Simulation summary

O-deficient site (V_O) with 2 F added, close to the a-Al2O3/a-InGaZn4O7 interface, 5.2 Å into the a-Al2O3 from interface 1; DFT-HSE06 (remark: one site in one model; a nearby site is lower; a lower state of another sort isn't counted; includes a wider rearrangement of the stack; a lower structure may be missing; not checked against measurements); binding energy of 2 F atoms relative to separate interstitials 3.7 Å into amorphous Al2O3 (positive if bound), Fermi level at the amorphous InGaZn4O7 valence-band edge 0.69 eV; binding energy, positive = bound, referenced to 2 separate F interstitial atoms 3.7 Å into the amorphous Al2O3, at E_F = E_mid(a-InGaZn4O7) 1.83 eV; E_B (bound if positive) relative to 2 separate interstitial F atoms at 3.7 Å in a-Al2O3, for E_F = E_CBM(a-InGaZn4O7) 1.83 eV